DFT results

Gallium-site germanium adjacent to gallium-site iron in wurtzite GaN (space group P63mc) (charge 0, spin 2, about C1 symmetry, nucleus: Ga with 4 N at 1.92 to 1.96 Å, 3.15 Å from the atom with the most spin, the higher in isotropic coupling's size of 2 such) was studied in PBEsol on HSE06 geometries (remark: the isotropic part lacks core polarization), where its ⁶⁹Ga isotropic hyperfine coupling equals 14.4 MHz and its b(⁶⁹Ga) (axial hf term, A∥ = a + 2b) equals 0.98 MHz.